| formula | symmetry | case | method | remark | result |
|---|---|---|---|---|---|
| monoclinic CaPdGa intermetallic | P2₁/c | - | MS0 | - | average DOS within approximately ±0.4 eV of the Fermi level 0.379 states/eV per atom |
| orthorhombic Co₈InGaAl₆ intermetallic | Fmmm | - | r²SCAN | - | average DOS within approximately ±0.4 eV of the Fermi level 0.520 states/eV per atom |
| Y₂Mo₂O₇ pyrochlore | - | - | PBEsol | - | average DOS within approximately ±0.4 eV of the Fermi level 0.303 states/eV per atom; DOS spin polarization near EF 83.36 %; largest on-site spin moment 1.073 μB |
| monoclinic TaNb₃As₄Se₄ | C2 | pressure: 10 GPa | PBEsol | - | average DOS within approximately ±0.4 eV of the Fermi level 0.614 states/eV per atom |
| orthorhombic In₃B₃N₄As₂ | Amm2 | - | SG4 | - | average DOS within approximately ±0.4 eV of the Fermi level 0.190 states/eV per atom |
| orthorhombic Nb₂WMoO₈ (niobium tungsten molybdenum oxide) | Cmmm | - | r²SCAN | - | average DOS within approximately ±0.4 eV of the Fermi level 0.285 states/eV per atom; DOS spin polarization near EF -37.28 %; arithmetic mean of the Voigt and Reuss shear moduli 92.95 GPa; Hill-averaged Young's modulus 247.4 GPa; largest on-site spin moment 1.482 μB; Hill-averaged Poisson ratio 0.331 |
| orthorhombic C₃Te₂ | Cmce | pressure: 2 GPa | r2SCAN+D4 | - | average DOS within approximately ±0.4 eV of the Fermi level 0.212 states/eV per atom |
| tetragonal Hf₂CoIn intermetallic | P4/mmm | AFM, alternating (001) planes | r2SCAN-L | - | average DOS within approximately ±0.4 eV of the Fermi level 0.768 states/eV per atom; largest on-site spin moment 0.968 μB |
| monoclinic MnAu₈Cu₂ intermetallic | C2/m | (100) plane strained biaxially by -0.75% | PBEsol | - | average DOS within approximately ±0.4 eV of the Fermi level 0.318 states/eV per atom; DOS spin polarization near EF -7.71 %; largest on-site spin moment 4.016 μB; strain-induced change in total energy 0.624 meV atom⁻¹; avg. in-plane stress (+ = tension) -0.745 GPa |
| hexagonal Cs₄RbKBi₂ intermetallic | P6̄ | - | N12 | - | average DOS within approximately ±0.4 eV of the Fermi level 0.869 states/eV per atom |
| Nb3W6Ta2Mo | Immm | at 4.5 GPa | TASK | - | average DOS within approximately ±0.4 eV of the Fermi level 0.524 states/eV per atom |
| monoclinic MgCo₂AsP | Cm | - | HISS | - | average DOS within approximately ±0.4 eV of the Fermi level 0.286 states/eV per atom |
| orthorhombic La₂YMn₄Sn₄ intermetallic | Immm | - | HISS | not the ground state | average DOS within approximately ±0.4 eV of the Fermi level 0.447 states/eV per atom; DOS spin polarization near EF -49.40 %; largest on-site spin moment 4.531 μB |
| trigonal WMo₂TiSe₈ (tungsten molybdenum titanium selenide) | P3m1 | uniaxially strained by +3.6% along [112̄0] | GFN1-xTB (tight binding) | doubtful: it relaxed to a cell whose proportions differ from the given one's by over 8% | average DOS within approximately ±0.4 eV of the Fermi level 0.349 states/eV per atom; strain-induced change in total energy 8.806 meV atom⁻¹; stress along the uniaxial loading direction (positive for tension) 3.841 GPa |
| trigonal ZrNbC (zirconium niobium carbide) | P3̄m1 | pressure: 5 GPa | PBEsol | - | average DOS within approximately ±0.4 eV of the Fermi level 0.721 states/eV per atom |
| orthorhombic BaSrMg₂Ag₂ intermetallic | Cmmm | - | PBEsol | - | average DOS within approximately ±0.4 eV of the Fermi level 0.695 states/eV per atom; total energy with respect to the Fmm2-ordered phase 0.992 meV atom⁻¹ |